We ran DFT-r2SCAN on Ir2GeAs in Pmc21 and found that its stiffness matrix element C44 is 83.0 GPa, its stiffness matrix element C55 is 56.2 GPa and its stiffness matrix element C66 is 84.0 GPa.
We ran DFT-r2SCAN on PbSnO3 in Fd-3m and found that its Sn 5p PDOS per atom integrated over occupied states is 0.9, its occupied Sn 5p band centre relative to EF is -3.48 eV, its O 2p PDOS per atom integrated over occupied states is 5.0 and its occupied O 2p band centre relative to EF is -1.90 eV.
When HfMnB4 in Pbam is calculated with DFT-r2SCAN, the volume scaling exponent of the magnetic moment is 3.77 and the bulk modulus is 239 GPa.
We ran r2SCAN+rVV10 on Tl6At5Br in C2/m, monoclinic and found that its mean Bader basin volume V_Bader of Tl is 34.0 Å³, its mean Bader basin volume V_Bader of At is 53.1 Å³ and its mean Bader basin volume V_Bader of Br is 39.7 Å³.
When PbPdF5 in C2/c, monoclinic is calculated with DFT-r2SCAN, the formation energy relative to the convex hull is 15 meV per atom, the cohesive energy per atom is 3.57 eV atom⁻¹, the density is 6.64 g/cm3 and the SOC-corrected formation energy is -1.897 eV atom⁻¹.
When Sc2TiPd3 in Cmmm, orthorhombic is calculated with DFT-r2SCAN, the magnitude of the Ti quadrupole coupling constant is 9.52 MHz and the Ti NQR frequency ν_NQR (highest line) is 2.03 MHz.
We ran DFT-r2SCAN on PtGaSi in P4/nmm, tetragonal and found that its shortest Pt–Si bond length is 2.44 angstrom and its shortest Pt–Ga bond length is 2.63 angstrom.
We ran DFT-r2SCAN on La7Pd3 in P6_3mc, hexagonal and found that its mean Bader basin volume V_Bader of La is 30.4 Å³ and its mean Bader basin volume V_Bader of Pd is 31.8 Å³.
When BaSrPd2P2 in P-3m1, trigonal is calculated with DFT-r2SCAN, the λ at the reflectance dip is 530 nm and the dip reflectance is 35 %.
We ran r2SCAN+U on Pu(HSO4)2(SO4) in P-1 and found that its formation energy relative to the convex hull is 0.0 meV per atom and its density is 4.13 g/cm3.
When TlCuHgS2 in P2/c is calculated with r2SCAN + spin-orbit coupling, the valence-band spin splitting Δv is 0.00 meV, the valence-band spin-splitting coefficient α is 0.00 eV Å, the magnitude of the conduction-band spin splitting is 0.00 meV and the conduction-band spin-splitting constant α is 0.00 eV Å.
When Ag3NiPd3O8 in C2/m, monoclinic is calculated with r2SCAN+U (remark: elastically unstable), the density is 7.46 g/cm3.